Calculated properties

[r²SCAN+rVV10] bare (111)-oriented rhodium surface, surface Rh atom (bonded to 9 Rh, and to In of the adsorbate; level with the adsorbate-free surface's top heavy atom; one of 3 alike) beside reacted InCl3 (split into ClIn (on Rh) and 2 × Cl (on Rh)), coverage 1.01 per nm² (remark: other products may be lower): Rh-Rh bond length (min) = 2.61 angstrom, length of the longest rhodium–rhodium bond = 2.74 angstrom, substrate–adsorbate bond distance d(Rh–In) = 2.66 angstrom